Simulation summary

Crystal & Space group & Case & Theory & Remark & Result \\
\hline
InGaN2 & I-42d & Zr on In's site & a hydrogen-like model (on r2SCAN's band mass) & a hydrogen-like estimate & donor ionisation energy E_C − E_D calculated with HSE06 0.01 eV; ionisation energy of the defect's deepest level with respect to the nearer band edge (HSE06) 0.01 eV \\
Ge₃TeS₂ & P3m1 & - & HSE & - & calculated minimum direct energy gap 0.79 eV \\
NdPd₄As₂ & P4₂/mnm & - & r²SCAN & - & ρ_calc 9.76 g/cm3; formation energy with respect to competing phases -15 meV/atom; N(E_F) 0.51 per eV per atom \\
Y₂FeCrO₆ & P2₁/c & - & r²SCAN & - & modulus of elasticity in shear 95 GPa; E-modulus 247 GPa \\